Simulation summary

Formula  Space group  Theory  Electron effective mass [m0]
Ga6Sr5O14  No. 14  HSE06 with spin-orbit coupling where it matters, over all directions  0.38
GaGeO3  No. 162  HSE06 with spin-orbit coupling where it matters, over all directions  0.30
AlGeSe  No. 166  HSE06 with spin-orbit coupling where it matters, over all directions  0.54
Ga2Sr3O6  No. 139  HSE06 with spin-orbit coupling where it matters, over all directions  0.41
CdZnGe2P4  I-4  HSE06 with spin-orbit coupling where it matters, over all directions  0.26
In2MgGeN4  No. 121  HSE06 with spin-orbit coupling where it matters, over all directions  0.18
GeSi7  No. 160  HSE06 with spin-orbit coupling where it matters, over all directions  0.28
CaIn2P2  P63/mmc  HSE06 with spin-orbit coupling where it matters, over all directions  0.29
Be2Si2AsP3  No. 5  HSE06 with spin-orbit coupling where it matters, over all directions  0.38
Ga4HgSb4Te  No. 160  HSE06 with spin-orbit coupling where it matters, over all directions  0.03
AlGa3N4  No. 6  HSE06 with spin-orbit coupling where it matters, over all directions  0.24
Ga2CaSb2O7  No. 155  HSE06 with spin-orbit coupling where it matters, over all directions  0.90
Zn2SiO4 (zinc silicate)  No. 61  HSE06 with spin-orbit coupling where it matters, over all directions  0.38
Zn2TeSe  No. 160  HSE06 with spin-orbit coupling where it matters, over all directions  0.15